[r²SCAN+SOC] WNi3 (space group Pm-3m): electronic DOS in a window of about ±0.2 eV centered on the Fermi energy = 1.131 states/eV per atom, maximum spin magnetic moment on a single atom = 0.741 Bohr magnetons, magnitude of the largest atomic orbital magnetic moment = 0.125 Bohr magnetons
[N12] Nb3W5 (space group Pmm2): electronic DOS in a window of about ±0.2 eV centered on the Fermi energy = 0.817 states/eV per atom
[PBEsol+D3(BJ)] Cu7Si (space group Fm-3m): electronic DOS in a window of about ±0.2 eV centered on the Fermi energy = 0.275 states/eV per atom
[PBEsol] ZnIr2Sn2 (space group P-3m1): electronic DOS in a window of about ±0.2 eV centered on the Fermi energy = 0.409 states/eV per atom, isotropic shear modulus μ (Hill approximation) = 55.76 GPa, polycrystalline Young's modulus (Hill) = 149.8 GPa, elastic modulus C11 = 217.0 GPa, elastic modulus C12 = 127.4 GPa, elastic modulus C13 = 119.5 GPa
[LDA] V4InGaC2 (space group P-6m2): electronic DOS in a window of about ±0.2 eV centered on the Fermi energy = 0.602 states/eV per atom
[PBEsol] HfTi2InC (space group P4/mmm): electronic DOS in a window of about ±0.2 eV centered on the Fermi energy = 0.719 states/eV per atom, isotropic shear modulus μ (Hill approximation) = 93.44 GPa, polycrystalline Young's modulus (Hill) = 234.0 GPa, elastic modulus C11 = 300.5 GPa, elastic modulus C12 = 90.56 GPa, elastic modulus C13 = 75.52 GPa
[WC] CaHf2Pt3 (space group P4/mmm): electronic DOS in a window of about ±0.2 eV centered on the Fermi energy = 0.597 states/eV per atom
[PBEsol] CuZnSn2Sb4 (space group I-4), at 4.5 GPa: electronic DOS in a window of about ±0.2 eV centered on the Fermi energy = 0.299 states/eV per atom